DFT results

C₁₀H₁₀N₂O₈S₂Zn [No. 2] was studied in r²SCAN+rVV10, where its bulk elastic modulus equals 22 GPa.
Within r2SCAN, alpha-Ti is found to have an electron occupation of the 3d subshell per titanium atom of 2.9 and a mean energy of the filled titanium 3d states measured from the Fermi level of -1.42 eV.